| crystal | space group | system | theory | remark | result |
|---|---|---|---|---|---|
| m-HfO₂ | - | magnesium–vacancy complex (Mg_Hf–Vac_O), O site surrounded by 3 Hf atoms averaging 2.08 Å away, m_tot(q = +1) = 1 μB, m_tot(q = 0) = 0 μB | DD-r2SCAN | one charge is never the lowest (negative U); such values missed their lab check | effective mode energy in charge state +1, one-dimensional +1/0 configuration coordinate 29 meV; relaxation energy in charge state 0, from the equilibrium geometry of charge state +1 1.60 eV; Huang–Rhys S of the final charge state 0 after a vertical transition at the geometry of charge state +1 44; effective mode energy in charge state 0, one-dimensional +1/0 configuration coordinate 33 meV; FWHM at 0 K of the luminescence from electron capture by a centre of charge +1 0.59 eV |
| GaAs | - | zinc–vacancy complex (Zn_Ga–Vac_Ga), total magnetic moment 2 μB for q = 0 and 1 μB for q = -1 | r²SCAN | the same atoms are lower as another defect; it has rearranged away from the named sites; the spin is unsure; one vibration describes it poorly; such values missed their lab check | effective mode energy in charge state 0, one-dimensional 0/-1 configuration coordinate 12 meV; Huang–Rhys S of the final charge state -1 after a vertical transition at the geometry of charge state 0 45; effective mode energy in charge state -1, one-dimensional 0/-1 configuration coordinate 14 meV; FWHM at 0 K of the luminescence from electron capture by a centre of charge 0 0.07 eV |
| monoclinic ZrO2 | P21/c | Sn on Zr's site, net spin 1 μB at charge +1 and 0 μB at charge 0 | HSE | such values missed their lab check | effective mode energy in charge state +1, one-dimensional +1/0 configuration coordinate 31 meV; relaxation energy in charge state 0, from the equilibrium geometry of charge state +1 1.23 eV; Huang–Rhys S of the final charge state 0 after a vertical transition at the geometry of charge state +1 31; effective mode energy in charge state 0, one-dimensional +1/0 configuration coordinate 35 meV; FWHM at 0 K of the luminescence from electron capture by a centre of charge +1 0.56 eV |
| wurtzite ZnO | P63mc | Pt on Zn's site, net spin 2 μB at charge +2 and 1 μB at charge +1 | r²SCAN | the spin is unsure; such values missed their lab check | effective mode energy in charge state +2, one-dimensional +2/+1 configuration coordinate 10 meV; relaxation energy in charge state +1, from the equilibrium geometry of charge state +2 0.78 eV; Huang–Rhys S of the final charge state +1 after a vertical transition at the geometry of charge state +2 39; effective mode energy in charge state +1, one-dimensional +2/+1 configuration coordinate 16 meV |
| AlAs | - | aluminum vacancy defect (Vac_Al), total magnetic moment 1 μB for q = -2 and 0 μB for q = -3 | r²SCAN | such values missed their lab check | effective mode energy in charge state -2, one-dimensional -2/-3 configuration coordinate 15 meV; relaxation energy in charge state -3, from the equilibrium geometry of charge state -2 0.30 eV; Huang–Rhys S of the final charge state -3 after a vertical transition at the geometry of charge state -2 18; effective mode energy in charge state -3, one-dimensional -2/-3 configuration coordinate 16 meV; FWHM at 0 K of the luminescence from electron capture by a centre of charge -2 0.19 eV |
| α-Al₂O₃ | - | zinc substituting for aluminum (Zn_Al), total magnetic moment 1 μB for q = 0 and 0 μB for q = -1 | r²SCAN | such values missed their lab check | effective mode energy in charge state 0, one-dimensional 0/-1 configuration coordinate 45 meV; relaxation energy in charge state -1, from the equilibrium geometry of charge state 0 0.79 eV; Huang–Rhys S of the final charge state -1 after a vertical transition at the geometry of charge state 0 11; effective mode energy in charge state -1, one-dimensional 0/-1 configuration coordinate 51 meV; FWHM at 0 K of the luminescence from electron capture by a centre of charge 0 0.60 eV |
| GaN | - | beryllium–magnesium complex (Be_Ga–Mg_Ga), total magnetic moment 0 μB for q = 0 and 1 μB for q = -1 | DD-r2SCAN | one charge is never the lowest (negative U); the spin is unsure; one vibration describes it poorly; such values missed their lab check | effective mode energy in charge state 0, one-dimensional 0/-1 configuration coordinate 49 meV; Huang–Rhys S of the final charge state -1 after a vertical transition at the geometry of charge state 0 62; effective mode energy in charge state -1, one-dimensional 0/-1 configuration coordinate 55 meV |
| monoclinic InGaZnO₄ | P2/m | aluminum–fluorine complex (Al_Ga–Fᵢ), ordered cation arrangement, net magnetization 3 μB (q = +2), 2 μB (q = +1) | HSE | the same atoms are lower as another defect; such values missed their lab check | effective mode energy in charge state +2, one-dimensional +2/+1 configuration coordinate 22 meV; relaxation energy in charge state +1, from the equilibrium geometry of charge state +2 1.24 eV; Huang–Rhys S of the final charge state +1 after a vertical transition at the geometry of charge state +2 36; effective mode energy in charge state +1, one-dimensional +2/+1 configuration coordinate 30 meV |
| bixbyite In₂O₃ | Ia3̄ | bromine substituting for oxygen (Br_O), total magnetic moment 0 μB for q = +3 and 1 μB for q = +2 | HSE | such values missed their lab check | effective mode energy in charge state +3, one-dimensional +3/+2 configuration coordinate 32 meV; effective mode energy in charge state +2, one-dimensional +3/+2 configuration coordinate 20 meV |
| alpha-quartz SiO₂ | P3₂21 | sulfur–zirconium complex (S_O–Zr_Si), spin-polarized, total moment 0 μB at charge state +2 and 1 μB at charge state +1, not the lowest-energy structure but a metastable one at charge state +1 | r²SCAN | it has rearranged away from the named sites; one vibration describes it poorly; such values missed their lab check | effective mode energy in charge state +2, one-dimensional +2/+1 configuration coordinate 32 meV; Huang–Rhys S of the final charge state +1 after a vertical transition at the geometry of charge state +2 180; effective mode energy in charge state +1, one-dimensional +2/+1 configuration coordinate 17 meV |
| HfZrO₄ | Pc | magnesium–hydrogen complex (Mg_Hf–Hᵢ), spin-polarized, total moment 1 μB at charge state 0 and 0 μB at charge state -1, not the lowest-energy structure but a metastable one at charge state 0 | DD-r2SCAN | one charge is never the lowest (negative U); such values missed their lab check | effective mode energy in charge state 0, one-dimensional 0/-1 configuration coordinate 29 meV; relaxation energy in charge state -1, from the equilibrium geometry of charge state 0 1.84 eV; Huang–Rhys S of the final charge state -1 after a vertical transition at the geometry of charge state 0 53; effective mode energy in charge state -1, one-dimensional 0/-1 configuration coordinate 31 meV; FWHM at 0 K of the luminescence from electron capture by a centre of charge 0 0.62 eV |
| zinc-blende ZnSe | F-43m | P on Se's site, net spin 0 μB at charge +1 and 1 μB at charge 0 | HSE | one vibration describes it poorly; such values missed their lab check | effective mode energy in charge state +1, one-dimensional +1/0 configuration coordinate 23 meV; Huang–Rhys S of the final charge state 0 after a vertical transition at the geometry of charge state +1 130; effective mode energy in charge state 0, one-dimensional +1/0 configuration coordinate 20 meV |